Ru4RhAl5, (110) film, about 9 Å thick ({310} on the underlying cubic axes), with Pt for the outermost Al | HSE12s+SOC | theoretical E_gap 0.0 eV
Au3 Ba1 In3 (Pmmn) | DFT-HSE06 | theoretical E_gap 0.0 eV
Cd4 Hg1 Se5 Te1 Zn1 (Cm) | DFT-HSE06 | theoretical E_gap 1.0 eV
Cs1 O4 Os1 Rb1 (I-4) | DFT-HSE06 | theoretical E_gap 2.6 eV
Nb2 Ni1 S4 Se2 (C2/m), nanosheet, 2 layers | rVV10 | theoretical E_gap 0.0 eV
antiperovskite Ba₃SnO | HSEsol | theoretical E_gap 0.0 eV
In3AlSb4 (P3m1) | HSE03 | theoretical E_gap 0.6 eV
Cu4 Pd1 Zn5, (110)-oriented slab, about 8 Å thick, with Mg for the outermost Zn | DFT-r2SCAN | theoretical E_gap 0.0 eV
Ag3 Cu1, (110)-oriented slab, about 8 Å thick ({100} on the underlying cubic axes), with Zn for the outermost Ag | HSE12s | theoretical E_gap 0.0 eV
Ga4 S3 Te1 (Cm) | rVV10 | theoretical E_gap 0.6 eV
Br1 H1 In1 (C2/m), (110) face, 12.7 Å film | DFT (LDA) (remark: doubtful: the cells may differ in a second way, such as a distortion that only some of them made, so their differences needn't come from the stated change) | theoretical E_gap 2.2 eV
Ga1 Mn1 Pd2 (I4/mmm) | DFT-PBEsol | theoretical E_gap 0.0 eV